DFT results

The solute W on the (0001) surface of hexagonal ruthenium in P6₃/mmc, No. 194 (W dopant in a topmost-layer Ru site midway across the terrace, line density 1 per 8.1 Å of step, close-packed B step (triangular riser), non-reconstructed (01-19) vicinal face, A-B step alternation, 10.5 Å mean terrace width) was studied in PBEsol, where its W magnetic moment equals 0.0 Bohr magnetons.